DFT results

Compound  Space group  System  Theory  Remark  Result
reaction between the adsorbates Ti(N(CH3)2)2Cl2 and AlI3 that leaves Ti(N(CH3)2)2Cl and AlClI3 bound to the aluminum-terminated (110) face of Al3Ti  -  -  r2SCAN+rVV10//rev-vdW-DF2  this method puts whole depositions too far uphill; a bond is so stretched that an adsorbate may be little more than its pieces  reaction energy with each species adsorbed separately 0.88 eV
layer of adsorbed CO on β-Mo2N(001) with mixed Mo/N termination  -  in-plane cell area 1.08 nm²  RPBE//rev-vdW-DF2  not checked against measurements  mean energy of adsorption per adsorbed species at 13.0 nm⁻² (more negative = stronger binding, zero = unbound) -0.63 eV
Mg(EtCp)2 adsorbed on bare Cu(111)  -  coverage 0.67 per nm², reacted: split into MgC7H9 (on Cu) and C7H9 (on Cu), 5 Mg-C bonds opened  rev-vdW-DF2  the same calculation in r2SCAN+rVV10 missed its lab check; other products may be lower  ΔE_ads, reactive, from the gas phase (exothermic < 0) -1.74 eV
formation of Mo(HCOO)(OH)F2 from MoO2F2 and HCHO via gas-phase addition  -  -  CCSD(T)//ωB97X-D3(BJ)  not checked against measurements; its basis overbinds saddles with such heavy atoms, so the barrier is probably too low  enthalpy of the transition state at 298 K relative to the separated reactants for step 1 of 2 on the triplet pathway 278.3 kJ mol⁻¹
zinc-blende GaAs  F-43m  vacancy of As, charge 0, spin 1/2, about Cs symmetry, nucleus: Ga with 4 As at 2.45 to 2.46 Å, 4.14 Å from the atom with the most spin, mean of 2 alike  DD-PBE0 on HSE06 geometries  this charge is never the stable one  Voronoi spin population of the atom 0.027 electrons
layer of N adatoms on the Si-terminated (10-12) surface of NbSi2  -  in-plane cell area 1.53 nm²  RPBE//rev-vdW-DF2  not checked against measurements; the surface itself rearranges; lies above a mixture of thinner and denser layers in rev-vdW-DF2  average formation energy per adsorbed species at 7.8 per square nanometre, relative to N2 in the gas phase -0.42 eV; average formation energy per adsorbed species at 9.8 per square nanometre, relative to N2 in the gas phase -0.35 eV
Al-terminated θ-CuAl2(110) / one sheet of h-BN / Al-terminated θ-CuAl2(110) junction  -  bottom first, surface-cell ratio 1:4:1, strained no more than 2.2%, each crystal rotated 28° then 28° from the previous one measured between close-packed rows, zigzag rows of the sheet  LAK + Landauer transport  the same calculation in r2SCAN missed its lab check on sharp joins of pure metals; an idealized interface; may not be converged  specific resistance 35.0 fΩ m²; mean reflection coefficient for electrons 96.9 %; Landauer conductance divided by cross-sectional area 0.02771 ×10¹⁵ S/m²
4H-SiC  P63mc, #186  complex formed by a N dopant on a C site and an interstitial H atom, 4H polytype, charge +1, spin 1/2, on the quasi-cubic site of C, about Cs symmetry, nucleus: Si with 4 C at 1.88 to 1.89 Å, 3.99 Å from the atom with the most spin  HSE06  this charge is never the stable one; the isotropic part lacks core polarization  eigenvalue of A(²⁹Si) closest to zero -20.9 MHz; middle principal silicon-29 HFC value by magnitude -21.2 MHz; ²⁹Si principal hyperfine coupling constant of largest magnitude -29.0 MHz
reaction Mo(CH3C(CH2)(CH3)N)((CH3)3CN)* → Mo((CH3)3CN)* + CH3C(CH2)(CH3)N* on Si-terminated tetragonal MoSi2(112)  -  -  harmonic transition-state theory on RPBE//rev-vdW-DF2  a much lower path may exist; no saddle, and the path may rise further  log10 k_fwd (s⁻¹) at 200 °C -2.3; log10 k_fwd (s⁻¹) at 300 °C 0.3; log10 k_fwd (s⁻¹) at 400 °C 2.1
two-atom system of uncharged Ne and Cr in free space  -  lowest electronic state found, head-on collision, vs. center-of-mass energy  scalar-relativistic LDA  not checked against measurements  turning-point distance for a collision energy of 1000 eV 0.401 Å; turning-point distance for a collision energy of 3000 eV 0.2503 Å
otherwise H-covered Si(001)-2×1 with rebonded SB steps  -  reaction SiH4(g) → SiH3* + H* (dissociative adsorption) at two neighbouring rebonded atoms at a step's foot (bare Ge and bare Ge), 4.73 nm² cell  r2SCAN+rVV10  -  zero-point energy correction to the activation energy from the adsorbed state -0.03 eV; ZPE correction to the transition state energy, referenced to the separated reactants -0.01 eV; change in the pre-reaction adsorption energy on including ZPE 0.02 eV; zero-point vibrational contribution to the energy of reaction, with the separated reactants as the zero of energy and the product as the final state 0.04 eV
rutile SnO2  P42/mnm  N on O's site next to a vacancy of O, charge +2, spin 1/2, about C2v symmetry, nucleus: O with 3 Sn at 2.02 to 2.09 Å, 4.05 Å from the atom with the most spin, mean of 2 alike  r2SCAN on HSE06 geometries  in a test radical the isotropic part was over 25% off the all-electron value  ¹⁷O A_iso -0.64 MHz; b(¹⁷O) in A∥ = a + 2b 0.20 MHz
InGaZnO4 in a low-density amorphous state at 5.24 g/cm³  -  O atom (bonded to 1 In, 1 Ga and 1 Zn; 3.32 Å from the defect) at an O vacancy holding one H (charge -1; as H on metal; the missing O was bonded to 2 In and 2 Zn; nearest metals In at 1.7 Å, Zn at 1.8 Å, In at 2.1 Å, Zn at 2.3 Å and Ga at 3.4 Å)  r²SCAN  not checked against measurements; a learned potential made the glass; it may ionize in a larger cell; metals trap two of the electrons, and in HSE06 such forms are almost never as stable as charge +1; without the cell's charged background, about 0.2 eV higher per unit of positive charge; with the core hole its sign may differ  initial-state chemical shift of the O 1s binding energy from its mean in the defect-free film -0.68 eV; initial-state O 1s core-level binding energy shift relative to the same atom in the defect-free structure -0.17 eV
gas-phase dissociative ionization e⁻ + MeCp → C6H6⁺ (SMILES CC1=CC=C[C]1) + H + 2 e⁻  -  parent molecule: methylcyclopentadienyl radical  B2GP-PLYP-D3(BJ)//ωB97X-D3(BJ)  not checked against measurements; a ground state's spin is unsure  thermochemical onset at 0 K 12.83 eV
SiO2 on a 4H-SiC(11-20) substrate  -  O atom (bonded to 2 Si at 1.59 Å with an angle of 174°; 3.2 Å from the defect's centre; 2.2 Å into the amorphous SiO2 from the interface) at a Si dangling bond (backed by three C) with added F (charge 0; 0.2 Å into the 4H-SiC from the interface) in a stack  r2SCAN ΔSCF on HSE06 geometries  atoms' shifts narrowly missed their lab check; one small model of the interface  O 1s CLS vs. mean BE inside defect-free a-SiO2 -0.42 eV
two-atom system of uncharged Ga and In in free space  -  lowest state found, E(AB) − E(A) − E(B)  scalar-relativistic r2SCAN  not checked against measurements  potential energy of interaction with the atoms 2.2 Å apart -0.748 eV; potential energy of interaction with the atoms 2.4 Å apart -1.278 eV
CH3NC adsorbed on Si-terminated C49-TiSi2(021) (axes a < c < b)  -  -  rev-vdW-DF2  -  d(C_ads–Si_surf), shortest 1.91 Å; d(C_ads–Ti_surf), shortest 2.15 Å; d(N_ads–Si_surf), shortest 1.89 Å; d(N_ads–Ti_surf), shortest 2.19 Å; max. C-N bond length (adsorbate) 1.48 Å; d_C–H of the adsorbed species 1.10 Å
Pca2₁ ZrO2 with 6.25% Y on cation sites and 3.12% F on anion sites  -  zero external stress, random alloy modelled by one Zr30Y2O62F2 SQS  r2SCAN+rVV10  not checked against measurements  average high-frequency dielectric constant ε_∞ 4.93
the Σ9 (111)/(-1-15)[1-10] asymmetric tilt grain boundary in fcc Rh  -  -  r²SCAN  not checked against measurements  work of separation 3.75 J m-2
HfZrO4  Pc, #7  complex formed by a Ga dopant on a Hf site and the O vacancy, ordered phase of the alloy, minimum-energy defect configuration at each q  r²SCAN  not checked against measurements  lowest eigenvalue of the elastic dipole tensor in charge state -1, with the Fermi level at the VBM (positive for lattice expansion) -2.0 eV; intermediate principal value of the elastic dipole tensor (positive = expansive) for charge state -1, Fermi level at the VBM 0.8 eV; maximum principal elastic dipole, charge -1, E_F − E_VBM = 0 (positive for expansion) 5.2 eV
the gas-phase dissociative electron attachment e⁻ + Si(allyl)F3 → Si(allyl)F2 + F⁻  -  -  PBE0-D3(BJ)//ωB97X-D3(BJ)  not checked against measurements  thermochemical onset at 0 K 3.21 eV
Si(100)-(2×1), with one H on each dimer atom  -  reaction SiH2I2 → SiH2I* + I* (opening one of the surface's Si-Si bonds), 1.18 nm² cell  ωB97M-V//r2SCAN+rVV10  r2SCAN+rVV10 missed its lab check on barriers  energy barrier with respect to the adsorbed state 2.08 eV; ΔE‡ relative to the separated reactants 1.57 eV
first transition state in the aqueous cleavage of the Si-O bond of Si(OSiH3)F2-OSiH3 (a cluster model of SiO2) by acetic acid  -  3 further explicit waters, etchant at 1 mol/L, associative path; at this point: Si-O forms  B3LYP-D4/C-PCM  -  Si(central)–O(leaving) bond length 1.627 Å; absolute value of the imaginary frequency 110 cm^-1; incipient Si–O bond length 2.240 Å; angle between the incoming and leaving groups at the reaction center 82 °
gaseous BCl2(OH)  -  name: dichloro(hydroxy)borane  ωB97M-V//ωB97X-D3(BJ)  the ion is at best metastable  B(2p) character of the attached electron's orbital at the anion's equilibrium geometry 34 %; B(2s) character of the attached electron's orbital at the anion's equilibrium geometry 22 %; Cl(3p) character of the attached electron's orbital at the anion's equilibrium geometry 17 %; O(2p) character of the attached electron's orbital at the anion's equilibrium geometry 9 %; residual weight of the relaxed anion's extra-electron orbital after projecting out the occupied free-atom shells 17 %; r_rms (added-electron orbital, anion at its optimized geometry) 2.0 Å